Formula & Symmetry & Theory & Result \\
\hline
Tl$_2$SrTe$_2$(110) & P4/nmm & r2SCAN+rVV10 & surface energy 0.36 J/m² \\
Hg$_3$InS$_4$ & I$\bar{4}$2m & PBEsol & density 6.71 g/cm³; states at Fermi level 0.27 per eV per atom \\